compound, symmetry, case, theory, result
Mg2TeS, I-42d, "(110) surface, ending in Mg over TeS", r²SCAN+rVV10, perpendicular relaxation of the outermost magnesium atoms away from the slab's central plane -0.48 Å
monoclinic Rb2AgS3C3N3(110) slab, P21/c, terminated by Rb over N and N, DFT (r2SCAN), perpendicular relaxation of the outermost rubidium atoms away from the slab's central plane -0.30 Å
hexagonal Al2(HPO3)3 (aluminum phosphite), P63/m, "(10-10) face, terminated by H over P", DFT (r2SCAN), perpendicular relaxation of the outermost hydrogen atoms away from the slab's central plane -0.56 Å
4H-germanium(10-11) slab, -, terminated by Ge over Ge and Ge, DFT (r2SCAN), perpendicular relaxation of the outermost germanium atoms away from the slab's central plane -0.28 Å
rhombohedral Ag3AsSe3(11-20) slab, R3c, terminated by Se over a half layer of As and Ag, DFT (r2SCAN), perpendicular relaxation of the outermost selenium atoms away from the slab's central plane -0.41 Å
BaLaCuS3, Pnma, "(100) surface, ending in Ba over S, LaS, Cu and S", DFT (r2SCAN), perpendicular relaxation of the outermost barium atoms away from the slab's central plane -0.51 Å
tetragonal Bi2OSe2(102) slab, P4/nmm, terminated by Bi over Bi and O, r²SCAN+rVV10, perpendicular relaxation of the outermost bismuth atoms away from the slab's central plane 0.25 Å
cubic ScBiBa2O6(311) slab, Fm-3m, terminated by a half layer of Bi over BaO3, DFT (r2SCAN), perpendicular relaxation of the outermost bismuth atoms away from the slab's central plane 0.02 Å
tetragonal V2TaO6(110) slab, P42/mnm, terminated by 3 O over Ta2V4O6, DFT (r2SCAN), perpendicular relaxation of the outermost oxygen atoms away from the slab's central plane -0.06 Å
double perovskite Ca2NaIO6(010) slab, -, terminated by O over O, DFT (r2SCAN), perpendicular relaxation of the outermost oxygen atoms away from the slab's central plane -0.16 Å
CaHfS3, Pnma, "(001) surface, ending in 2 S over S", DFT (r2SCAN), perpendicular relaxation of the outermost sulfur atoms away from the slab's central plane -0.03 Å
cubic Ni3O4(111) slab, Fd-3m, terminated by a half layer of Ni over Ni and 4 O, DFT (r2SCAN), perpendicular relaxation of the outermost nickel atoms away from the slab's central plane -0.10 Å
Ba2YbInSe5, Cmc21, "(010) surface, ending in Se over InSe", r²SCAN+rVV10, perpendicular relaxation of the outermost selenium atoms away from the slab's central plane 0.05 Å
monoclinic TiGeSi(010) slab, C2/c, terminated by Ge over Ti, DFT (r2SCAN), perpendicular relaxation of the outermost germanium atoms away from the slab's central plane -0.09 Å
tetragonal Ir3Fe(101) slab, I4/mmm, terminated by a half layer of Fe over Ir, DFT (r2SCAN), perpendicular relaxation of the outermost iron atoms away from the slab's central plane -0.20 Å
tetragonal Fe2ErGe2(103) slab, I4/mmm, terminated by Fe over Ge, DFT (r2SCAN), perpendicular relaxation of the outermost iron atoms away from the slab's central plane -0.46 Å
α-manganese sulfate(001) slab, -, terminated by a half layer of Mn over O, r²SCAN+U, perpendicular relaxation of the outermost manganese atoms away from the slab's central plane -0.44 Å
tetragonal Sr3Li2(100) slab, P42/mnm, terminated by a half layer of Sr over 2 Li, DFT (r2SCAN), perpendicular relaxation of the outermost strontium atoms away from the slab's central plane -0.20 Å
tetragonal AgMg3Sr4(104) slab, P4/mmm, terminated by AgMg3Sr4 over AgMg3Sr4, DFT (r2SCAN), perpendicular relaxation of the outermost strontium atoms away from the slab's central plane 0.00 Å; perpendicular relaxation of the outermost magnesium atoms away from the slab's central plane -0.12 Å; perpendicular relaxation of the outermost silver atoms away from the slab's central plane -0.36 Å
orthorhombic Bi3Sc4Te(110) slab, Cmmm, terminated by a half layer of BiTe over 2 Sc, r²SCAN+rVV10, perpendicular relaxation of the outermost bismuth atoms away from the slab's central plane 0.13 Å; perpendicular relaxation of the outermost tellurium atoms away from the slab's central plane -0.01 Å
half-Heusler RhThSb(110) slab, -, terminated by RhThSb over RhThSb, r²SCAN+rVV10, perpendicular relaxation of the outermost thorium atoms away from the slab's central plane -0.05 Å; perpendicular relaxation of the outermost rhodium atoms away from the slab's central plane -0.28 Å; perpendicular relaxation of the outermost antimony atoms away from the slab's central plane 0.10 Å
tetragonal AgSrSeF(101) slab, P4/nmm, terminated by Sr over AgF, DFT (r2SCAN), perpendicular relaxation of the outermost strontium atoms away from the slab's central plane -0.28 Å
orthorhombic AlPd3Ti(010) slab, Cmcm, terminated by 2 Pd over TiAl, DFT (r2SCAN), perpendicular relaxation of the outermost palladium atoms away from the slab's central plane 0.05 Å
monoclinic CsMgCl3·6H2O(001) slab, C2/c, terminated by a half layer of CsCl2 over H, DFT (r2SCAN), perpendicular relaxation of the outermost cesium atoms away from the slab's central plane 0.13 Å